First-principles data

At the EAM (force field) level, Ti2AgCu3 [P3m1] shows an elastic modulus C44 of 33.77 GPa and a Voigt-Reuss-Hill Poisson ratio ν_VRH of 0.361.

According to LDA, the (101) surface of CuAl5 [P4/mmm] (10.9 Å film) (remark: doubtful: it includes the strain energy of another functional's geometry) has a surface formation energy of 1.19 J/m2.

According to PBEsol, a neutral Pd-on-Ta antisite defect (Pd_{Ta}) in TaPdZn2 [P4/mmm] (supercell size: 32 atoms) has a density of states within about 0.4 eV of the Fermi energy of 0.475 states/eV per atom.

At the mBEEF level, the Rh2Cu5(110) surface [C2/c] (film thickness 8.3 Å) shows a work function φ of 4.77 eV.

At the r2SCAN+D4 level, a 2D slab of PH4I [P4/nmm] (2L) shows an electron affinity of 3.19 eV.

At the evGW0@r2SCAN level, In substituting for Al in AgZn2AlTe4 [I-42m] (1 in 4) shows a calculated widest gap in the density of states around E_F of 1.962 eV and a calculated HOMO-LUMO energy gap ΔE_HL of 1.962 eV.

According to r2SCAN-L, Cs2LiCrBr6 [P-3m1] has a largest atomic spin magnetic moment of 2.908 Bohr magnetons.

At the LDA level, a neutral missing Rb atom (V_{Rb}) (site 1 of 3) in FrRb3Te2 [P-4m2] (24-atom supercell, elemental reference states) (remark: doubtful: it includes the strain energy of another functional's geometry) shows a defect formation energy of 2.56 eV.

At the HSE12s level, the Ti3Mo2(0001) surface [R-3m] (film thickness 13.7 Å) shows a calculated E_g of 0.00 eV.

At the sX-LDA level, the Rb2CdF4(001) surface [I4/mmm] (film thickness 13.8 Å) shows an electron affinity of 1.73 eV.

At the HSE06 level, a neutral Ga-on-Zn antisite in Ca2LaZn2Ga2 [R-3m] (28-atom cell) shows a density of states within about 0.4 eV of the Fermi energy of 0.390 states/eV per atom.

According to r²SCAN, the (110) surface of Ti2MoAu [P4/mmm] (6.8 Å film) has a surface formation energy of 2.06 J/m2.

According to LDA, the ordered Ga0.5Al0.5N(100) surface [Pca21] (film thickness 10.9 Å) (remark: doubtful: it includes the strain energy of another functional's geometry) has a surface formation energy of 2.16 J/m2.

According to rVV10, a 2D slab of ZrSnS2Se2 [C2/m] (thickness 1 layer) has a density of states within about 0.2 eV of the Fermi energy of 0.229 states/eV per atom.

At the PBEsol level, Ta substituting for Mo (site 2 of 3) in WMo3S2Se6 [Pm] (1 in 6) (remark: doubtful: it includes the strain energy of another functional's geometry) shows a substitution energy of -0.39 eV.

At the LDA level, Ni2Fe2Co3 [Cm] shows a density of states within about 0.4 eV of the Fermi energy of 1.459 states/eV per atom, a DOS spin polarization near E_F of -19.17 % and a largest atomic spin magnetic moment of 2.162 Bohr magnetons.

According to AM05, a neutral S vacancy in CsScS2 [R-3m] (28-atom cell, from the pure elements) (remark: doubtful: it includes the strain energy of another functional's geometry) has a defect formation energy of 3.96 eV.

At the PET-MAD-S 1.6 (machine-learned potential) level, Sc incorporated on the Nb sublattice (Sc_{Nb}) (site 2 of 3) in Nb5Ir4Zn [P4/mmm] (1/20 substitution) shows a substitution energy of -0.45 eV.

At the PBEsol level, Si incorporated on the Ga sublattice (Si_{Ga}) in CuGa4AlTe8 [P-42m] (1/8 substitution) (remark: doubtful) shows a net spin magnetisation per cell of 0.135 Bohr magnetons and a largest atomic spin magnetic moment of 0.013 Bohr magnetons.

According to r²SCAN, Mo incorporated on the Ta sublattice (Mo_{Ta}) in TaFeAs [Pnma] (1/8 substitution) has a density of states within about 0.4 eV of the Fermi energy of 0.524 states/eV per atom.

According to rVV10, CdSnSCl2 [Cmcm] has a lowest optical phonon frequency at Γ (imaginary shown as negative) of 38.71 1/cm.

According to PBEsol, a neutral missing Co atom (V_{Co}) (site 4 of 4) in ordered Ta0.75Nb0.25Co3 [Cmmm] (supercell size: 32 atoms) has a density of states within about 0.4 eV of the Fermi energy of 1.143 states/eV per atom.

According to HISS+SOC, the MoPtPdNi(110) surface [P4mm] (film thickness 5.7 Å) (remark: doubtful: it includes the strain energy of another functional's geometry) has a surface formation energy of 2.39 J/m2.

According to PBEsol, Sn3SeTe2 [P-3m1] has an average volume per atom of 29.4 A^3/atom.

According to PBEsol, a (11-20) film of La2Al2Se (about 9 Å thick (on the ordered crystal's own axes), with Y for the outermost La) has a density of states within about 0.2 eV of the Fermi energy of 0.643 states/eV per atom.

At the SOGGA level, a (001) surface slab of MgYPd (around 13 Å in thickness, indices relative to the ordered structure's axes) shows a calculated E_g of 0.00 eV.

According to PBEsol, Zr2TiPt4Si4 [Immm] has a formation energy per atom of -0.99 eV per atom.

According to r²SCAN, Mn substituting for Sn in rock-salt SnSe [Fm-3m] (1 in 16) has a calculated HOMO-LUMO energy gap ΔE_HL of 0.000 eV.

According to r2SCAN+SOC, the TaV5C4(100) surface [C2/m] (film thickness 6.1 Å) has a work function φ of 4.27 eV.

According to mTASK, Te incorporated on the S sublattice (Te_{S}) (site 2 of 4) in BS2 [P21/c] (6.25% Te-doped) has a calculated widest gap in the density of states around E_F of 3.134 eV and a calculated HOMO-LUMO energy gap ΔE_HL of 3.134 eV.

At the vdW-DF-C09 level, a 2D slab of CdSnSeTe [R3m] (thickness 1 layer) shows a calculated minimum vertical band gap of 0.354 eV.

At the r²SCAN level, Ba4Mo2SO7 [C2/m] shows a volumetric mass density of 6.235 g/cm³, a mean nearest-neighbour (NN) spacing of 2.239 Å, a cell length a of 5.897 Å, a lattice constant b of 13.63 Å, a unit cell dimension c of 5.884 Å and a lattice angle β of the conventional cell of 94.47 deg.